DFT results

Calculations on the bcc Mo Σ19 (116)[1-10] symmetric tilt grain boundary containing F (Mo substitutional site, 0.4 Å off the boundary plane, 1 solute/0.61 nm²) with r2SCAN (remark: this method missed its lab check; the solute relaxes over 1 Å off that site) yield an E_seg relative to a substitutional site in bulk Mo (negative if bound) of -2.55 eV.